* I4/mcm RbN3(001) on I-42d CuGaS2(110), fit 2: r2SCAN+rVV10 W<sub>sep</sub> 0.571 J/m2, closest atomic contact across the interface 2.00 angstrom, interface dipole potential -0.729 eV